First-principles data

tetragonal Ru2Al2Si (#139); r2SCAN meta-GGA; density 7.20 g/cm³; energy above competing phases 80 meV/atom; cohesive energy 5.56 eV/atom; states at Fermi level 0.13 per eV per atom